Computed values

Task: estimate the rev-vdW-DF2 result for Cu adsorbed on free-standing single-layer 2H-MoS2.
Answer: most stable charge with Fermi level in mid gap 1 e

Task: estimate the r2SCAN+rVV10 result for Mg_Si defect in a free-standing MoSi2N4 monolayer.
Answer: most stable charge with Fermi level in mid gap -1 e

Q: What does HSE06 give for intralayer O interstitial in free-standing monolayer 2H-MoTe2?
A: The most stable charge with Fermi level in mid gap is 0.00 e and the only stable charge is 0.00 e.

Task: estimate the rev-vdW-DF2 result for an adatom of K on free-standing monolayer 2H-WS2.
Answer: most stable charge with Fermi level in mid gap 1 e

Task: estimate the r2SCAN+rVV10 result for Cr on N's site in free-standing monolayer h-BN.
Answer: most stable charge with Fermi level in mid gap 0.00 e

Task: estimate the HSE06 result for an adatom of Hf on free-standing monolayer InSe.
Answer: most stable charge with Fermi level in mid gap 0.00 e, highest stable charge 2 e and lowest stable charge 0.00 e

Task: estimate the dielectric-dependent range-separated hybrid r2SCAN result for the chlorine adatom defect on an unsupported β-phase antimonene monolayer.
Answer: most stable charge with Fermi level in mid gap -1 e, highest stable charge 1 e and lowest stable charge -1 e

Q: What does rev-vdW-DF2 give for P_S defect in a free-standing 1T-ZrS2 monolayer (remark: a further charge may be stable)?
A: The most stable charge with Fermi level in mid gap is -1 e.

Task: estimate the HSE06 result for Pd_S in free-standing monolayer penta-PdS2.
Answer: most stable charge with Fermi level in mid gap 0.00 e and only stable charge 0.00 e

Task: estimate the HSE06 result for Sc adsorbed on free-standing single-layer 2H-WSe2.
Answer: most stable charge with Fermi level in mid gap 1 e, highest stable charge 2 e and lowest stable charge 0.00 e

Task: estimate the rev-vdW-DF2 result for Cr on Mo's site in free-standing monolayer 2H-MoSe2.
Answer: most stable charge with Fermi level in mid gap 0.00 e

Q: What does HSE06 give for Nb on W's site in free-standing monolayer WSi2N4?
A: The most stable charge with Fermi level in mid gap is -1 e, the highest stable charge is 0.00 e and the lowest stable charge is -1 e.

Task: estimate the rev-vdW-DF2 result for freestanding 1T-SnSe2 monolayer with one Sb adatom (remark: a further charge may be stable).
Answer: most stable charge with Fermi level in mid gap 1 e

Task: estimate the dielectric-dependent range-separated hybrid r2SCAN result for a vacancy of S in free-standing monolayer MoSSe (Janus 2H).
Answer: most stable charge with Fermi level in mid gap 0.00 e, highest stable charge 1 e and lowest stable charge -1 e

Task: estimate the rev-vdW-DF2 result for a freestanding GaS monolayer with two adjacent S vacancies in the same S plane.
Answer: most stable charge with Fermi level in mid gap 0.00 e

Task: estimate the HSE06 result for freestanding 1T-HfSe2 monolayer with one Se vacancy.
Answer: most stable charge with Fermi level in mid gap 2 e, highest stable charge 2 e and lowest stable charge 0.00 e